| formula | symmetry | functional | result |
|---|---|---|---|
| Al2HfN2 | #166 | BEEF-vdW | lowest optical phonon at the zone centre (negative if imaginary) 177.0 cm⁻¹ |
| SrCa5S2Se4 | #12 | PET-OMat-S (machine-learned potential) | shear modulus (Hill average) 32.76 GPa; Young's modulus (Hill average) 80.19 GPa; highest zone-centre vibration of the computed cell 239.8 cm⁻¹; energy of mixing from Sr3SSe2 and Ca3SSe2 in the Immm structure 7.876 meV/atom; Poisson's ratio (Hill average) 0.224; longitudinal speed of sound in a polycrystal 5.110 km/s |